Simulation summary

[linear response in PBEsol] Be2PdRh (Fm-3m, No. 225): electron-phonon coupling λ = 0.14
[linear response in r2SCAN] CuZrHf (P4/nmm, No. 129): electron-phonon coupling λ = 0.35
[linear response in PBEsol] TcRe3Th2 (P63/mmc, No. 194): electron-phonon coupling λ = 0.62
[linear response in PBEsol] Pt2ErB2C (I4/mmm, No. 139): electron-phonon coupling λ = 1.38
[linear response in PBEsol] BiPbAu2Ca2 (P3m1, No. 156): electron-phonon coupling λ = 0.29
[linear response in PBEsol] BiPbRh2 (P-6m2, No. 187): electron-phonon coupling λ = 0.36
[linear response in PBEsol] Heusler ScCu2In (Fm-3m): electron-phonon coupling λ = 0.28
[linear response in r2SCAN] SrAl2Si2 (I4/mmm): electron-phonon coupling λ = 0.25
[linear response in PBEsol] Cr3Si-type SnMo3: electron-phonon coupling λ = 0.44
[linear response in PBEsol] SrGeH (Cmcm, No. 63): electron-phonon coupling λ = 0.48
[linear response in r2SCAN] PdCaNaH6 (F-43m, No. 216): electron-phonon coupling λ = 0.54
[linear response in r2SCAN] Ti5Ge3 (P63/mcm, No. 193): electron-phonon coupling λ = 0.26